2 Y_Mg + 1 V_Mg in 16-formula-unit rock-salt MgO, energetically preferred among sampled configurations, mechanically free, C2 structure | r2SCAN+rVV10 (remark: not checked against measurements) | mean bond length of Mg 2.114 Å | shortest bond of Mg 1.992 Å | effective coordination number of Mg 5.8 | largest displacement of Mg from its ideal site 0.19 Å | mean bond length of Y 2.221 Å | shortest bond of Y 2.143 Å
rock-salt (B1) MgO in which 2 Mg are replaced by Ti and 2 Mg are removed, per 16 formula units, lowest-energy config. found, stress = 0, SG C2/m | r2SCAN+rVV10 (remark: not checked against measurements) | mean bond length of Mg 2.082 Å | shortest bond of Mg 1.964 Å | effective coordination number of Mg 5.7 | largest displacement of Mg from its ideal site 0.14 Å | mean bond length of Ti 1.962 Å | shortest bond of Ti 1.831 Å